Calculated properties

CuAu-ordered InGaP2 | PET-OMat-S (machine-learned potential) | ΔH_mix relative to GaP (F-43m) and InP (F-43m) 22.38 meV/atom
luzonite-type InGa3P4 | PBEsol | ΔH_mix relative to GaP (F-43m) and InP (F-43m) 21.04 meV/atom